Calculated properties

r²SCAN predicts that Ti3ZnC2 (space group P63/mmc) has an average Ti Bader charge of 1.60 e, an average Zn Bader charge of -0.87 e and an average C Bader charge of -1.96 e.
r²SCAN gives Pt3 Rh1 Sr2 (space group R-3m) an unscreened Drude plasma energy of 4.01 eV, a lowest plasmon excitation energy of 22.06 eV, a quasi-static Q$_{LSPR}$ (−ε$_{1}$/ε$_{2}$) at 633 nm of 0.49, a solar absorptivity of the opaque material of 38 %, a daylight transmission at 10 nm thickness of 26 % and a spectral extent of optical hyperbolicity of 0.00 eV.
r²SCAN predicts that Mg9 Si5 (space group R-3c) has an ε′(633 nm) of 16 and an ε$_{2}$ at 633 nm of 44.
r²SCAN+rVV10 shifted to the HSE06 gap gives Ba4 Cl10 Pb1 (space group R-3m) a refractive index n (λ → ∞) of 1.79, an ε$_{inf}$ of 3.20, a real part of the complex refractive index at 589 nm of 1.82, a Δn(λ → ∞) of 0.000, an optical birefringence at 589 nm of 0.001 and an Abbe value of 34.
r²SCAN gives Hf1 Nb15 (space group Pm-3m) an electric field gradient V$_{zz}$ at Hf of 0.00 ×10²¹ V/m².
r²SCAN gives Fe4 Sc1 Ta1 (space group F-43m) a heat of formation of -0.12 eV atom⁻¹.
r²SCAN+U gives TlNi2IrO6 (space group R3) a magnetization M of 0.20 μB per atom.
r²SCAN+U predicts that Ba2 Mn2 O13 P1 Si2 Ti1 (space group P-1) has a μ_0M_s of 0.38 T.
r²SCAN+U gives Mo1 O6 Sc2 V1 (space group R3) a calculated E$_{g}$^dir of 1.70 eV.
r²SCAN gives Cu1 Sn3 Sr1 (space group I4mm) an average Sr Bader charge of 1.42 e, an average Cu Bader charge of -0.38 e and an average Sn Bader charge of -0.35 e.
r²SCAN gives Au2 In2 Rb1 (space group C2/m) a magnitude of the In quadrupole coupling constant of 83.6 MHz and a maximum indium nuclear quadrupole resonance (NQR) frequency of 13.6 MHz.
r²SCAN+rVV10 gives Ba1 Bi3 Cu1 (space group Pmn2$_{1}$) a shear modulus μ of 9.6 GPa, a Young's modulus E of 27.0 GPa, a negative ratio of transverse to axial strain of 0.41, a D$_{calc}$ of 9.09 g cm⁻³, an incompressibility K of 48.9 GPa and a universal elastic anisotropy index of 1.0.
r²SCAN gives Ba2PbIrO6 (space group C2/m) a magnitude of the Ir spin magnetic moment with spin-orbit coupling of 1.09 Bohr magnetons and a magnitude of the O spin magnetic moment with spin-orbit coupling of 0.16 Bohr magnetons.
HSE06 gives Cl6 Li1 Rb2 Rh1 (space group P-3m1) a calculated E$_{g}$^dir of 3.36 eV and a calculated band-gap energy (incl. SOC) of 3.31 eV.
r²SCAN+rVV10 gives La4 P1 S1 Se2 (space group P2/m) (remark: metallic, and in good metals electrons carry most of the heat) a B/G of 1.84, a longitudinal wave velocity of 4.78 km/s, a transverse sound velocity of 2.68 km/s, an average acoustic velocity of 2.98 km/s, a T$_{Debye}$ of 295 K and a minimum lattice thermal conductivity κ$_{min}$ of 0.62 W m⁻¹ K⁻¹.
r²SCAN gives Cu2 Sc2 Zn3 (space group C2/m) an average Sc Bader charge of 1.52 e, an average Cu Bader charge of -0.95 e and an average Zn Bader charge of -0.38 e.
r²SCAN predicts that Ba1 La4 O13 Si3 (space group P6$_{3}$) has a band gap pressure coefficient of 43.4 meV/GPa, a calculated V(dE_g/dV) of -5.26 eV, a calculated direct-gap volume deformation potential a$_{V}$ of -5.26 eV and an incompressibility K of 121 GPa.
r²SCAN+rVV10 predicts that K3GdCl6 (space group P21/c) has a site-projected magnetic moment of Gd of 6.94 Bohr magnetons.
r²SCAN+rVV10 shifted to the HSE06 gap gives C4H32Ca3O26P2 (space group P-1) a refractive index n (λ → ∞) of 1.54, an ε$_{inf}$ of 2.38, a real part of the complex refractive index at 589 nm of 1.56, a Δn(λ → ∞) of 0.071, an optical birefringence at 589 nm of 0.074 and an Abbe value of 71.
r²SCAN predicts that Dy1 S6 Sc2 Tl3 (space group C2/m) has an effective mass of holes along c* of 0.18 mₑ, a hole eff. mass (a direction) of 0.73 mₑ and a hole effective mass along the b axis of 0.73 mₑ.
r²SCAN+rVV10 predicts that K1 O8 (space group P1) has a volume of 15.3 Å^3/atom.
r²SCAN predicts that Hf2 N2 O1 (space group C2/m) has a volume of 11.8 Å^3/atom.
r²SCAN + SOC predicts that Ba2 In1 O1 Sb1 (space group P2$_{1}$/m) has a magnitude of the valence-band spin splitting of 0.00 meV, a valence-band linear Rashba/Dresselhaus spin-splitting coefficient of 0.00 eV Å, a spin splitting Δ$_{CB}$ of 0.00 meV and a CB spin-splitting coefficient α of 0.00 eV Å.
r²SCAN gives Co3 Ni3 Rh2 (space group Pmmn) a magnetization M of 1.26 μB per atom.